According to PBEsol on r2SCAN+rVV10 geometries, an unsupported (100) nanosheet comprising 6 cationic layers of orthorhombic Pca21-HfO2 (polar axis along c, 1×2 supercell, clean surfaces, 2 Al substituting for Hf in the outermost cation layer, 1 O vacancy, both per 51 Å² supercell) (remark: not checked against measurements; the doped film is only metastable) has a solution energy (taking up corundum and giving off monoclinic HfO2) of -0.037 eV per Al and a change on doping in the vacuum-level step (face near the dopants minus far face) of 0.40 eV.
At the LDA on r2SCAN+rVV10 geometries level, an unsupported (100) nanosheet comprising 6 cationic layers of orthorhombic Pca21-ZrO2 (polar axis c, 1×2 cell, bare, doped with 1 Al for Zr and 1 interstitial H per 51 Å² cell, dopants in the outermost cation layer) (remark: not checked against measurements; the doped film is only metastable) shows a solution energy (taking up corundum and H2O and giving off monoclinic ZrO2) of -1.079 eV per Al and a change on doping in the vacuum-level step (face near the dopants minus far face) of -0.10 eV.